hybrid DFT (HSE06) gives interstitial O near the interface of amorphous Al2O3 on amorphous In3GaZn2O8 (2.5 Å into the amorphous In3GaZn2O8 from interface 2, bonded to 1 Ga + 2 In + 1 Zn at charge +1, bonded to 3 In + 1 Zn at charge -2) (remark: one site in one model; the glass itself may hold the carrier; this method missed its lab check) a transition level above valence band of amorphous In3GaZn2O8 (0/-2) of 1.95 eV, a transition level below conduction band of amorphous In3GaZn2O8 (0/-2) of 0.32 eV, a transition level above valence band of amorphous Al2O3 (0/-2) of 2.44 eV and a transition level below conduction band of amorphous Al2O3 (0/-2) of 3.00 eV.